Computed values

According to r²SCAN+D3(BJ)-ATM, Ti3AuN in #221 (under biaxial strain of +2% in the (001) plane) has a magnetic moment per atom of 0.2 μ_B/atom. According to HSE06 hybrid DFT, ordered Mg0.4Zn0.6 in #166 has a calculated band-gap energy of 0.0 eV. According to r2SCAN meta-GGA, Pd9Ag2Au in P-3m1 has an atomic volume of 15 Å3/atom. According to r2SCAN meta-GGA, La3FeBi in #160 (under biaxial strain of -2% in the (0001) plane) (remark: without LO-TO splitting) has a highest optical phonon frequency at Γ of 141 cm^-1. According to r2SCAN meta-GGA, Pb3Hf2O7 in I4/mmm has an electron effective mass of 0.42 m_0. At the DFT (PBEsol) level, ordered In0.4Al0.6P in #119 (remark: without LO-TO splitting) shows a highest optical phonon frequency at Γ of 446 cm^-1. At the WC level, BaSr3Pd in #221 shows a DOS within ~0.2 eV of EF of 0.567 states/eV per atom. According to DFT (PBEsol), ordered Zn0.2Hg0.8S0.2Te0.8 in #44 has an atomic volume of 31 Å3/atom. According to HSE06 hybrid DFT, Cu2ZnSnSeS3 in #8 has a calculated band-gap energy of 0.9 eV. At the revTPSS level, MnRh2Al3 in #123 (ε_biax = +1.5% in the (001) plane, all other strains zero) shows a DOS within ~0.2 eV of EF of 0.326 states/eV per atom, a spin polarization near EF of 11.48 % and a maximum local spin moment of 2.593 μ_B. According to DFT (PBEsol), YInSbAsO8 in #119 has a stiffness matrix element C13 of 103.7 GPa, a stiffness matrix element C33 of 285.2 GPa, a stiffness matrix element C44 of 53.48 GPa, a VRH Poisson's ratio of 0.336, a speed of sound (longitudinal, polycrystalline) of 6.161 km s⁻¹ and a polycrystalline transverse sound velocity of 3.061 km s⁻¹. According to r2SCAN meta-GGA, InGa4PBi4 in #160 (cell parameters taken from InGa4PSb4) has a frequency of the lowest Γ-point optical mode (negative values denote imaginary frequencies) of 15.56 cm^-1. According to r2SCAN meta-GGA, Al2STeSe in #9 has a largest normal-mode wavenumber at the simulation cell's Brillouin-zone center of 479.6 cm^-1 and an Al2SSe2–Al2STe2 mixing energy (Imm2 endmembers as reference) of 10.43 meV atom⁻¹. According to SCAN+rVV10, Ti3TaIn2 in #123 (at 10 GPa) has an atomic volume of 17 Å3/atom. At the DFT (PBEsol) level, K2PtS2 in #36 shows an elastic-constant Debye temperature TD of 213.5 K. According to MACE-MPA-0 (machine-learned potential), SrMnSnSb in Cmcm (remark: doubtful: it relaxed to a cell whose proportions differ from the given one's by over 8%) has an atomic volume of 27 Å3/atom.